DFT results

compound, space group, functional, result
HfSnS4, P-4m2, PET-OMat-S (machine-learned potential), C44 32.08 GPa; νH 0.234; longitudinal sound velocity vl (polycrystalline) 3.873 km/s; transverse acoustic velocity vT in polycrystalline form 2.283 km/s; Debye temperature from elastic wave velocities 261.5 K
Rh4CoSi2, R-3m, MACE-MPA-0 (machine-learned potential), C44 95.46 GPa; νH 0.342; longitudinal sound velocity vl (polycrystalline) 5.997 km/s; transverse acoustic velocity vT in polycrystalline form 2.941 km/s; Debye temperature from elastic wave velocities 411.4 K
CdHfN2, P3m1, PET-OMAD-S+D3(BJ) (machine-learned potential), C44 8.25 GPa; νH 0.392; longitudinal sound velocity vl (polycrystalline) 4.924 km/s; transverse acoustic velocity vT in polycrystalline form 2.079 km/s; Debye temperature from elastic wave velocities 297.0 K
W2Ir3Zn, P4/mmm, MACE-MPA-0 (machine-learned potential), C44 165.1 GPa; νH 0.270; longitudinal sound velocity vl (polycrystalline) 5.123 km/s; transverse acoustic velocity vT in polycrystalline form 2.875 km/s; Debye temperature from elastic wave velocities 388.0 K
ZrNi5Ag2, I4/mmm, MACE-MPA-0 (machine-learned potential), C44 74.59 GPa; νH 0.322; longitudinal sound velocity vl (polycrystalline) 5.024 km/s; transverse acoustic velocity vT in polycrystalline form 2.574 km/s; Debye temperature from elastic wave velocities 358.1 K
Zr2Co3Ni, R-3m, SevenNet-l3i5 (machine-learned potential), C44 44.00 GPa; νH 0.369; longitudinal sound velocity vl (polycrystalline) 5.390 km/s; transverse acoustic velocity vT in polycrystalline form 2.457 km/s; Debye temperature from elastic wave velocities 343.4 K
MoPd3, R-3m, MACE-MPA-0 (machine-learned potential), C44 59.69 GPa; νH 0.340; longitudinal sound velocity vl (polycrystalline) 4.866 km/s; transverse acoustic velocity vT in polycrystalline form 2.394 km/s; Debye temperature from elastic wave velocities 322.0 K
Mg2CuAlTe4, I-42m, MACE-MPA-0 (machine-learned potential), C44 21.51 GPa; νH 0.338; longitudinal sound velocity vl (polycrystalline) 3.855 km/s; transverse acoustic velocity vT in polycrystalline form 1.905 km/s; Debye temperature from elastic wave velocities 202.1 K
RuNi3Cu3, I4mm, MACE-MPA-0 (machine-learned potential), C44 107.1 GPa; νH 0.332; longitudinal sound velocity vl (polycrystalline) 5.373 km/s; transverse acoustic velocity vT in polycrystalline form 2.693 km/s; Debye temperature from elastic wave velocities 394.2 K
Cr4BC, P4/mbm, PET-OMat-S (machine-learned potential), C44 169.2 GPa; νH 0.251; longitudinal sound velocity vl (polycrystalline) 8.609 km/s; transverse acoustic velocity vT in polycrystalline form 4.965 km/s; Debye temperature from elastic wave velocities 785.0 K
CaBNO5, P3_121, SevenNet-l3i5 (machine-learned potential), C44 36.48 GPa; νH 0.294; longitudinal sound velocity vl (polycrystalline) 7.464 km/s; transverse acoustic velocity vT in polycrystalline form 4.034 km/s; Debye temperature from elastic wave velocities 622.3 K
W3Mo3Pt2, P-4m2, EAM (force field), C44 55.63 GPa; νH 0.397; longitudinal sound velocity vl (polycrystalline) 3.669 km/s; transverse acoustic velocity vT in polycrystalline form 1.515 km/s; Debye temperature from elastic wave velocities 198.8 K
Y3Co7Pt2, R-3m, r²SCAN, C44 -22.04 GPa; largest local magnetic moment (spin contribution) 1.721 Bohr magnetons
Sn7S3SeTe3, R3m, SevenNet-0 (machine-learned potential), C44 16.20 GPa; νH 0.331; longitudinal sound velocity vl (polycrystalline) 2.955 km/s; transverse acoustic velocity vT in polycrystalline form 1.484 km/s; Debye temperature from elastic wave velocities 161.1 K
HgCd2S2Se, R3m, Stillinger-Weber (force field), C44 29.06 GPa; νH 0.268; longitudinal sound velocity vl (polycrystalline) 4.086 km/s; transverse acoustic velocity vT in polycrystalline form 2.300 km/s; Debye temperature from elastic wave velocities 257.5 K
MoCo4Al5, P4/mmm, HSE, C44 153.2 GPa; νH 0.241; longitudinal sound velocity vl (polycrystalline) 7.512 km/s; transverse acoustic velocity vT in polycrystalline form 4.391 km/s; Debye temperature from elastic wave velocities 635.8 K